DFT results

r²SCAN ΔSCF on HSE06+D3(BJ) geometries predicts that an O atom (bonded to 1 O at 1.44 Å and 1 Hf at 2.02 Å with an angle of 107°; 0.0 Å from the defect's centre; 2.4 Å into the amorphous HfO2 from the interface) at an O dangling bond (backed by one Hf) (charge +1; 2.4 Å into the amorphous HfO2 from the interface) in a stack of amorphous HfO2 on single-layer MoS2 (remark: atoms' shifts narrowly missed their lab check; one small model of the interface; atoms move off their sites) has an oxygen 1s binding energy minus its average over the interior of the amorphous HfO2 lacking the defect of 1.71 eV.
LAK with a full core hole on r²SCAN geometries predicts that an O atom (neighbours Ga at 1.88 Å (which has 4 O), Zn at 2.04 Å (4 O), In at 2.11 Å (5 O), Zn at 2.37 Å (4 O); 2.05 Å from the defect) at an O vacancy (charge +2; the missing O was bonded to 2 In and 2 Zn; nearest metals Zn at 2.1 Å, In at 2.3 Å, In at 2.4 Å, Zn at 2.6 Å and Ga at 3.2 Å) in am-InGaZnO4 (remark: such values missed their lab check; a learned potential made the glass) has a chemical shift of the O K absorption edge onset vs. the same atom with the defect absent of -0.24 eV and an O K-edge NEXAFS centroid shift referenced to the same atom without the defect of -0.40 eV.
transition-state theory on HSE06-D3(BJ)//r²SCAN+rVV10 gives the reaction O-H* + SiH(NMe2)3 → O-SiH(NMe2)2* + HNMe2 (SiH(NMe2)3 = tris(dimethylamino)silane) on SiOCH model surface of methylated a-SiO2 (2.8 Si-CH3/nm², 1.4 OH/nm²) (1.45 nm² cell, gas at 10 Pa) (remark: r2SCAN+rVV10 missed its lab check on sticking probabilities; a higher saddle may lie on the way; one patch of a glass that a learned potential made; the slab may have a lower form) an Arrhenius activation energy at 250 °C, relative to the adsorbed state of 0.59 eV, a log k (base 10, k in s⁻¹) for the surface reaction from the adsorbed state at 250 °C of 5.6, a log10 of the reverse rate constant in s⁻¹ at 250 °C of 10.4 and a log10 of the reactive uptake coefficient at 250 °C of -5.0.
r²SCAN predicts that the O_i defect in zinc-blende SiGe (an ordered alloy, charge 0) (remark: such values missed their lab check; one k-point can split like atoms by about 0.3 eV; the frozen core may make Si's shifts 10 to 20% too large) has an initial-state shift in Si 2p core-electron binding energy (ΔCEBE) from its perfect-crystal value, for a single atom 1.6 Å from the defect center of 0.02 eV, an initial-state shift in Si 2p core-electron binding energy (ΔCEBE) from its perfect-crystal value, for a single atom 3.0 Å from the defect center of -0.12 eV, an initial-state shift in Si 2p core-electron binding energy (ΔCEBE) from its perfect-crystal value, for a single atom 3.1 Å from the defect center of -0.12 eV, an initial-state shift in Si 2p core-electron binding energy (ΔCEBE) from its perfect-crystal value, for a single atom 3.5 Å from the defect center of -0.05 eV, a Si 2p binding-energy shift from the defect-free crystal in the initial-state approximation (average of 2 atoms 3.7 Å from the defect center) of 0.03 eV and a Si 2p binding-energy shift from the defect-free crystal in the initial-state approximation (average of 2 atoms 4.1 Å from the defect center) of 0.04 eV.
rev-vdW-DF2 gives the surface reaction CHNH_ads → CNH_ads + H_ads on NiAl(110), Al/Ni termination (remark: this method missed its lab check) an activation energy from the adsorbed reactant of 0.99 eV.
HSE06-D3(BJ)//r²SCAN+rVV10 gives the reaction Ge2H6(g) → GeH3* + GeH3* (dissociative adsorption; the two halves go to the two atoms of one dimer) at whichever two nearby dimer atoms give the lowest path (bare Ge and bare Ge) on clean Ge(001)-(2×1) under +1.5% biaxial strain (2.64 nm² cell) (remark: not checked against measurements) an adsorption energy of the reactant before it reacts (negative values mean binding) of -0.79 eV and an energy change on going from the separated reactants to the product of -2.14 eV.
transition-state theory on rev-vdW-DF2//r²SCAN+rVV10 gives the reaction [C2H5O]* + Mo(CO)6 → [C2H5O]Mo(CO)5* + CO at a full inhibitor layer of ethanol (bound by EtOH → C2H5O* + ½ H2; 5.9 per nm²) on clean (110) facet of Mo (1.54 nm² cell, gas at 10 Pa) (remark: not checked against measurements; from a constrained structure, not a true saddle; the top may be a constrained point on the way into the layer; with estimated vibrations) an Arrhenius activation energy at 250 °C, relative to the adsorbed state of 2.01 eV, a log k (base 10, k in s⁻¹) for the surface reaction from the adsorbed state at 250 °C of -10.0, a log10 of the reverse rate constant in s⁻¹ at 250 °C of -9.6 and a log10 of the reactive uptake coefficient at 250 °C of -24.0.
r²SCAN+rVV10 predicts that the short-circuited Co/wz-GaN/Co heterostructure with all layers (0001)-oriented (8 cation planes thick, hcp Co strained to fit the film, abrupt single-domain model, planes counted from the interface that the polarization points away from) (remark: not checked against measurements; an electrode reconstructed) has an out-of-plane polar cation–anion displacement δz in cation plane 7 of 0.65 Å and an out-of-plane polar cation–anion displacement δz in cation plane 8 of 0.70 Å.
r²SCAN with HSE06 band edges predicts that the Ti_Al defect in cubic aluminum monophosphide (remark: less sure for a partly filled d or f shell; a charge may not be stable; this method missed its lab check) has a trap level Et − Ev (-/0) of 2.19 eV and a trap depth Ec − Et (-/0) of 0.09 eV.
r²SCAN gives an O atom (bonded to 1 Ga and 3 Zn; 3.95 Å from the defect) at an O vacancy (charge +2; the missing O was bonded to 1 In, 1 Ga and 1 Zn; nearest metals Ga at 2.3 Å, Zn at 2.4 Å, In at 2.5 Å, Ga at 2.7 Å and Zn at 3.2 Å) in In-Ga-Zn oxide (amorphous, 1:3:6 metal atomic ratio) (remark: not checked against measurements; a learned potential made the glass; without the cell's charged background, about 0.2 eV higher per unit of positive charge; with the core hole its sign may differ) an O 1s BE shift (initial state only) vs. mean O BE of the defect-free film of 0.56 eV and an initial-state O 1s core-level binding energy shift relative to the same atom in the defect-free structure of 0.19 eV.
HSE06 + Boltzmann transport with a constant relaxation time gives CsCl-type YAu (r2SCAN structure) (remark: the same calculation in r2SCAN missed its lab check on Hall coefficients for a constant mean free path) an ordinary Hall coefficient R0 in the weak-field limit at 295 K (negative for electron-like carriers) of 0.604 ×10⁻¹⁰ m³/C.
LDA gives (Al,Nb)-codoped HfO2 in the non-polar Pbcn phase, with Al on 3.12% and Nb on 3.12% of cation sites (stress-free, one quasi-random Hf30AlNbO64 cell) (remark: not checked against measurements) a short lattice constant of the pseudocubic cell of 4.866 Å, an intermediate pseudocubic lattice constant of 5.125 Å and a largest pseudocubic lattice parameter of 5.621 Å.